Calculated properties

We ran optB88-vdW on SnPtTe4 [P-3m1] and found that its E_f is -0.2 eV/atom.
We ran PET-OMat-S (machine-learned potential) on YGaN2 [Pmc21] and found that its E_f is -1.0 eV/atom.
When 2H-tungsten disulfide is calculated with rev-vdW-DF2, the E_f is -1.0 eV/atom. Experimentally, it has a formation enthalpy of -62 kcal/mol, or -0.896 eV/atom (298 K).
We ran PBEsol+D3(BJ) on NaSb [P21/c] (remark: doubtful: it includes the strain energy of another functional's geometry) and found that its E_f is -0.3 eV/atom. Experimentally, it has a formation enthalpy of -66.2 kJ/mol, or -0.343 eV/atom.